First-principles data

crystal	symmetry	functional	calculated VBM–CBM gap [eV]
InScZnO4	R3m	PBE0	4.21
TaAg	P4/nmm	r2SCAN	0.00